Calculated properties

* dried amorphous SiO2, with strained, exposed Si and 1.4 free OH per nm², Cl atom (in Cl5Ta; bonded to Ta; Cl-Ta 2.26 Å) of reacted TaCl5 (inserted into a surface Si-O bond), coverage 0.69 per nm²: PBEsol ΔSCF on r2SCAN+rVV10 geometries (remark: not checked against measurements; one small patch, and a learned potential made the glass; the surface is metastable, as it has a lower form; other products may be lower) ΔEB(Cl 2p3/2) vs. the mean for inequivalent Ta-bound Cl in TaCl5(g) -0.73 eV